Within DFT-HSE06, Al at the Ge position in rutile germanium(IV) oxide (charge 0, spin 1/2, about Cs symmetry, nucleus: Ge with 6 O at 1.83 to 2.02 Å, 2.02 Å from the atom with the most spin) (remark: the isotropic part lacks core polarization) is found to have a germanium-73 hyperfine tensor eigenvalue closest to zero of 5.06 MHz, a germanium-73 hyperfine tensor eigenvalue with the middle absolute value of 5.20 MHz and a principal component of A(⁷³Ge) with the largest absolute value of 5.68 MHz.
Within DFT-HSE06, an Al vacancy neighboring Ge at the Al position in α-aluminum(III) oxide (charge 0, spin 1, about C1 symmetry, nucleus: Ge with 6 O at 1.84 to 1.95 Å, part of the defect, 3.81 Å from the atom with the most spin) (remark: the ground state is unsure; the isotropic part lacks core polarization) is found to have a germanium-73 hyperfine tensor eigenvalue closest to zero of 0.14 MHz, a germanium-73 hyperfine tensor eigenvalue with the middle absolute value of 0.23 MHz and a principal component of A(⁷³Ge) with the largest absolute value of 0.25 MHz.
Ge on Si's site in β-Si3N4 [P63/m] (charge -1, spin 1/2, about Cs symmetry, nucleus: Ge with 4 N at 1.88 to 1.92 Å, part of the defect and with the most spin) was studied in DFT-HSE06 (remark: this charge is never the stable one; the isotropic part lacks core polarization), where its germanium-73 hyperfine tensor eigenvalue closest to zero equals -615 MHz, its germanium-73 hyperfine tensor eigenvalue with the middle absolute value equals -619 MHz and its principal component of A(⁷³Ge) with the largest absolute value equals -647 MHz.
A vacancy of Si next to interstitial H in zinc-blende SiGe [F-43m] (an ordered alloy, charge -1, spin 1, about C3v symmetry, nucleus: Ge with 4 Si at 2.40 to 2.42 Å, 4.09 Å from the atom with the most spin, mean of 6 alike) was studied in DFT-HSE06 (remark: the isotropic part lacks core polarization), where its germanium-73 hyperfine tensor eigenvalue closest to zero equals -3.78 MHz, its germanium-73 hyperfine tensor eigenvalue with the middle absolute value equals -3.90 MHz and its principal component of A(⁷³Ge) with the largest absolute value equals -6.70 MHz.
Within DFT-HSE06, a F interstitial defect neighboring the vacancy in α-germanium (at the measured lattice, charge -2, spin 1/2, about C1 symmetry, nucleus: Ge with 4 Ge at 2.45 to 2.46 Å, 2.46 Å from the atom with the most spin) (remark: probably depends on the cell's size; sensitive to the k-mesh; the isotropic part lacks core polarization) is found to have a germanium-73 hyperfine tensor eigenvalue closest to zero of -9.55 MHz, a germanium-73 hyperfine tensor eigenvalue with the middle absolute value of -10.2 MHz and a principal component of A(⁷³Ge) with the largest absolute value of -15.9 MHz.
Within DFT-HSE06, an O vacancy neighboring Ge at the Si position in low quartz (silicon(IV) oxide) (charge +1, spin 1/2, about C1 symmetry, nucleus: Ge with 3 O at 1.75 Å, part of the defect and with the most spin) (remark: this charge is never the stable one; the isotropic part lacks core polarization) is found to have a germanium-73 hyperfine tensor eigenvalue closest to zero of -629 MHz, a germanium-73 hyperfine tensor eigenvalue with the middle absolute value of -630 MHz and a principal component of A(⁷³Ge) with the largest absolute value of -698 MHz.